compound	theory	5d orbital population per Gd atom (occupied states)	Gd 5d-band center vs. VBM (occupied states) [eV]	4f orbital population per Gd atom (occupied states)	Gd 4f-band center vs. VBM (occupied states) [eV]	5d orbital population per Ta atom (occupied states)	Ta 5d-band center vs. VBM (occupied states) [eV]
monoclinic double perovskite GdO6Sr2Ta	r²SCAN	1.3	-2.36	7.1	-1.75	2.3	-3.27